the Σ43 (761)[-111] symmetric tilt grain boundary in diamond-cubic Si by GGA-PBEsol (remark: from thin grains and few k-points, so it can be tenths of an eV off; may depend on the cell's size) -> highest occupied level relative to the bulk VBM -0.02 eV, lowest unoccupied level relative to the bulk conduction band minimum 0.11 eV